First-principles data

compound & space group & system & theory & remark & result \\
\hline
Mg2Rh4SnGe & P4/mmm & neutral germanium-on-magnesium antisite (14-fold site), 32-atom cell, from the pure elements & AM05 & doubtful: it includes the strain energy of another functional's geometry & E_form 1.02 eV \\
Co2Ni3 & C2/m & - & RPA@PBEsol & doubtful: it includes the strain energy of another functional's geometry & formation energy per atom -0.01 eV/atom \\
(100)-oriented Mg2TaN3 surface & Cmc21 & 15.2 Å film & rev-vdW-DF2 & - & computed band-gap energy 2.77 eV \\
MgZr2Pd9 & P4/mmm & neutral Mg-on-Pd antisite (site 2 of 4), 24-atom cell & HSE06 & - & DOS near EF (about ±0.4 eV) 0.159 states/eV per atom \\
CaLa2Pd2 & P4/mbm & neutral native calcium interstitial, 30-atom cell & HSE06 & - & DOS near EF (about ±0.4 eV) 0.704 states/eV per atom \\
Ca3Ta3WN8 & R-3m & substitutional chlorine impurity at the nitrogen site (6-fold site), 1 in 16 & HSE06 & doubtful: the average over energy may be far from the value at the Fermi level itself, and can even change the other way & DOS near EF (about ±0.4 eV) 0.307 states/eV per atom \\
Hf5CoZn4 & P4/mmm & - & PBEsol & - & formation energy per atom -0.24 eV/atom \\
(010)-oriented Ge9C surface & Cm & 7.7 Å film & HSE06 & - & computed band-gap energy 0.45 eV \\